First-principles data

1. Au2SrGeS4 (I222): r²SCAN+rVV10 and r²SCAN maximum thin-film energy harvesting figure of merit 7.4 GPa
2. C6H5O3PSn (Cc): r²SCAN+rVV10 and r²SCAN maximum thin-film energy harvesting figure of merit 0.42 GPa
3. NaS2 (I-42d): DFT-r2SCAN maximum thin-film energy harvesting figure of merit 0.04 GPa